Computed values

According to rev-vdW-DF2, the band of the symmetric C-H stretch of CH3 bonded to Al (3 modes per cell) at the reacting site after the step O-SiMe3* + [AlMe2(OiPr)]2 → O-Al2Me3(OiPr)2* + SiMe4 (earlier: SiMe3(NMe2) binds at O-H and loses NMe2 as HNMe2) on α-cristobalite SiO2(101) with 4.9 single silanols per nm² (1.6 nm² cell) (remark: the product may have lower forms) has an average length of the bonds undergoing the stretching vibration of 1.105 Å.